First-principles data

We ran r²SCAN on the Σ29 (423)[11-2] symmetric tilt grain boundary in fcc Rh and found that its largest cavity radius, center to nearest nucleus is 2.19 angstrom.

We ran PBEsol on ZrAl in amorphous form (melt-and-quench method) (remark: a learned potential made the glass) and found that its typical distance from Al to the nearest atom of the same element is 2.62 angstrom, its typical interatomic distance from aluminum to the closest zirconium is 2.80 angstrom and its typical distance from Zr to the nearest atom of the same element is 3.02 angstrom.

We ran PBEsol on ZrO$_2$:Mn (Pca2₁, 6.25% cation-site substitution, 3.12% of O sites vacant for charge balance) (0 GPa, Zr$_{30}$Mn$_2$O$_{62}$ quasirandom supercell, single configuration, single domain, 1-axis on the long axis, 3-axis on the polarization vector as defined from cubic fluorite) (remark: not checked against measurements) and found that its C11 is 326 GPa, its C22 is 342 GPa, its C33 is 348 GPa, its C23 is 121 GPa, its C13 is 106 GPa and its C12 is 131 GPa.

When Bi on Zn's site in wurtzite ZnO (space group P63mc) is calculated with DD-RSH-CAM, the distance between Bi and its nearest neighbor O in the +1 charge state is 2.15 angstrom and the distance of the Bi atom from the lattice site, charge +1 is 0.04 angstrom.

We ran PBEsol on indium monophosphide (space group F-43m) (sheared along [11-2] on the (111) plane with hydrostatic pressure held at 4 GPa, remaining stresses relaxed, stress and strain referenced to the hydrostatically compressed crystal) and found that its true shear stress at a shear strain of 1.4% is 0.34 GPa, its true shear stress at a shear strain of 3.5% is 0.79 GPa, its true shear stress at a shear strain of 7% is 1.46 GPa, its true shear stress at a shear strain of 10.5% is 2.02 GPa, its true shear stress at a shear strain of 14% is 2.46 GPa and its true shear stress at a shear strain of 17.5% is 2.81 GPa.

We ran RPBE//r2SCAN+rVV10 on the reaction O(surface) + H2S(g) → S(surface) + H2O(g) on rearranged form of bare monoclinic HfO2(001), after replacing 8.5 O per nm² by S (cell area 1.05 nm²) (remark: not checked against measurements; a rebuilt layer, which a real surface needn't reach) and found that its average ΔE of reaction over the coverage range from zero to the present coverage is 0.39 eV and its coverage-averaged reaction energy, 5.7 nm⁻² → this coverage is 0.96 eV.

We ran scalar-relativistic r2SCAN on the Br–Au pair (neutral atoms, isolated) (lowest electronic state found, interaction energy divided by the bare nuclear Coulomb repulsion) (remark: not checked against measurements) and found that its screening function φ(0.35 Å) is 0.0831, its screening function φ(0.4 Å) is 0.0654, its screening function φ(0.45 Å) is 0.0519, its screening function φ(0.5 Å) is 0.0410, its screening function φ(0.6 Å) is 0.0261 and its screening function φ(0.7 Å) is 0.0175.

When the gas-phase reaction Zr(CH3O)(MeCp)2(CH3) → Zr(HCHO)(MeCp)2 + CH4 is calculated with RPBE//PBE0-D3(BJ) (remark: the same calculation in ωB97M-V missed its lab check on main-group barriers), the ΔH‡(298 K), single step is 127.2 kJ mol⁻¹.